{"formula": "LaScPtNiZn4", "sg": "Amm2", "xc": "HSE06", "cell volume per atom [Å³ per atom]": 18.2}